DFT results

Within r2SCAN+rVV10, Ga2Rb2Sb2Se (C2/m, monoclinic) is found to have an electron density of states mass of 0.53 m_e, an effective density of conduction states at 300 K of 9.7e+18 per cm³, a distance to the next conduction band of 1.61 eV, a hole mass of 0.39 m_e, a hole density of states mass of 1.0 m_e and an effective density of valence states at 300 K of 2.6e+19 per cm³.
Within r2SCAN+rVV10, CeRb3Sc2Se6 (C2/m, monoclinic) is found to have an electron density of states mass of 1.2 m_e, an effective density of conduction states at 300 K of 3.1e+19 per cm³, a distance to the next conduction band of its spin of 0.15 eV, a distance to the conduction bottom of the other spin of 0.04 eV, a hole density of states mass of 21 m_e and an effective density of valence states at 300 K of 2.3e+21 per cm³.
Within r²SCAN, NbO5P (Pnma, orthorhombic) is found to have an electron density of states mass of 6.7 m_e, an effective density of conduction states at 300 K of 4.3e+20 per cm³, a distance to the next conduction band of 0.00 eV, a hole mass of 2.4 m_e, a hole density of states mass of 4.9 m_e and an effective density of valence states at 300 K of 2.7e+20 per cm³.
Fe3CrV2(PO4)6 (P1) was studied in r2SCAN+U, where its electron density of states mass equals 16 m_e, its effective density of conduction states at 300 K equals 1.6e+21 per cm³, its distance to the next conduction band of its spin equals 0.90 eV, its distance to the conduction bottom of the other spin equals 0.11 eV, its hole mass equals 19 m_e and its hole density of states mass equals 7.7 m_e.